Calculated properties

We ran DFT-r2SCAN on Ag₄AsSe₃ in No. 9 and found that its As–Se nearest-neighbor distance is 2.41 Å, its Ag–Se nearest-neighbor distance is 2.56 Å and its Ag–As nearest-neighbor distance is 2.70 Å. We ran r²SCAN+rVV10 on Cs₂TlInI₆ in No. 148 and found that its In–I nearest-neighbor distance is 2.92 Å, its Tl–I nearest-neighbor distance is 3.32 Å and its Cs–I nearest-neighbor distance is 3.87 Å. When Sc4MgIr2Cu in R-3m is calculated with DFT-r2SCAN, the Sc–Cu nearest-neighbor distance is 2.74 Å, the Sc–Ir nearest-neighbor distance is 2.79 Å and the Sc–Mg nearest-neighbor distance is 2.87 Å. When Cs2CeThSe4 in P2/m is calculated with r²SCAN+rVV10, the Th–Se nearest-neighbor distance is 2.94 Å, the Ce–Se nearest-neighbor distance is 3.01 Å and the Cs–Se nearest-neighbor distance is 3.55 Å.